Calculated properties

Ag2PdAuBr6 (P1) | r2SCAN+rVV10 | formation energy relative to the convex hull 56 meV atom⁻¹ | cohesive energy 2.65 eV per atom | ρ 6.20 g cm⁻³ | spin-orbit-corrected formation energy per atom -0.291 eV per atom
FeI2Br (Imm2) | r2SCAN+U+rVV10 | formation energy relative to the convex hull 137 meV atom⁻¹ | ρ 4.73 g cm⁻³ | spin-orbit-corrected formation energy per atom -0.332 eV per atom